Computed values

At the DFT (r2SCAN) level, Lu3Ni2O6 in I4/mmm, no. 139 shows a formation energy of -2.8 eV/atom. According to DFT-PBEsol, HgSnBi2 in I-42d, no. 122 has a formation energy of 0.1 eV/atom. According to hybrid DFT (HSE06), Y2Fe2BC in Imma has a formation energy of 0.1 eV/atom. According to MACE-MPA-0 (machine-learned potential), Mg4S2SeTe in I-42m, no. 121 has a formation energy of -1.2 eV/atom.